crystal; symmetry; functional; result
La2Rh3PdIn2; P3m1, No. 156; r2SCAN meta-GGA; "electrons per atom (filled shells, Pd 4d) 9.3; band centre from the Fermi level (filled shells, Pd 4d) -3.05 eV; electrons per atom (filled shells, In 5s) 1.2; band centre from the Fermi level (filled shells, In 5s) -6.03 eV; electrons per atom (filled shells, In 5p) 1.9; band centre from the Fermi level (filled shells, In 5p) -2.74 eV"
AgGa; Pmmn, No. 59; r2SCAN meta-GGA; "electrons per atom (filled shells, Ag 4d) 9.8; band centre from the Fermi level (filled shells, Ag 4d) -5.42 eV; electrons per atom (filled shells, Ga 4s) 1.3; band centre from the Fermi level (filled shells, Ga 4s) -6.01 eV; electrons per atom (filled shells, Ga 4p) 2.2; band centre from the Fermi level (filled shells, Ga 4p) -4.05 eV"
La2YPt2AgIn3; Amm2, No. 38; r2SCAN meta-GGA; "electrons per atom (filled shells, Pt 5d) 9.0; band centre from the Fermi level (filled shells, Pt 5d) -3.25 eV; electrons per atom (filled shells, Ag 4d) 9.7; band centre from the Fermi level (filled shells, Ag 4d) -5.49 eV; electrons per atom (filled shells, In 5s) 1.2; band centre from the Fermi level (filled shells, In 5s) -5.65 eV"
Pt8InGa2; C2/m, No. 12; r2SCAN meta-GGA; "electrons per atom (filled shells, Ga 4s) 1.1; band centre from the Fermi level (filled shells, Ga 4s) -7.82 eV; electrons per atom (filled shells, Ga 4p) 2.2; band centre from the Fermi level (filled shells, Ga 4p) -4.77 eV"